Simulation summary

With r2SCAN+rVV10, we obtain for HfI4 adsorbed on a full inhibitor layer of (dimethylamino)trimethylsilane (bound by SiMe3(NMe2) → SiC5H14N* + ½ H2; 1.9 per nm²) on pristine Ru(0001) (A = 1.57 nm² per cell) a shortest I–H distance between the molecule and an inhibitor (I in the molecule, H in the inhibitor) of 3.20 Å, a Δz of the precursor's Hf from the undisturbed layer's top heavy atom, positive above it of 3.3 Å and a Bader net charge of the adsorbate of -0.07 e.